First-principles data

At the DFT-LDA level, tetragonal AlB$_4$N$_5$ (I$\bar{4}$m2) (uniaxially strained by +2% along [110]) shows a theoretical lowest direct band-gap energy E$_{dir}$ of 3.566 eV.